Computed values

| compound | space group | system | functional | remark | ballistic conductance at E − EF = -0.2 eV [G₀] | ballistic conductance at E − EF = -0.1 eV [G₀] | ballistic conductance at E − EF = +0.1 eV [G₀] | ballistic conductance at E − EF = +0.2 eV [G₀] |
|---|---|---|---|---|---|---|---|---|
| Al3Sc | Pm-3m | freestanding nanowire (growth direction [100], diameter 2.53 nm), 120 atoms per repeat, as Al90Sc30, 300 K, current along the wire | r²SCAN | not checked against measurements | 25.0 | 23.2 | 23.7 | 25.6 |